Au3Ag2In2Sb3 (C2/m), on the lattice of Au3Ag2In2Bi3
functional: PBE
calculated bandgap: 0.0 eV

Pb3SnSe2Te2 (Pmmm)
functional: r²SCAN
calculated bandgap: 0.0 eV

SnHf3O8 (Immm), on the lattice of SnGe3O8
functional: HSE06@PBE
calculated bandgap: 5.7 eV

stannite-type SnZnAg2S4, (100) plane strained biaxially by +1.6%
functional: HSE06@PBE
calculated bandgap: 1.2 eV